Computed values

compound  symmetry  theory  electron density of states mass [m_e]  effective density of conduction states at 300 K [per cm³]  distance to the next conduction band [eV]  hole mass [m_e]  hole density of states mass [m_e]  effective density of valence states at 300 K [per cm³]
Ba5SiO4Cl6  C2/c  r2SCAN  0.60  1.2e+19  0.16  7.3  5.3  3.1e+20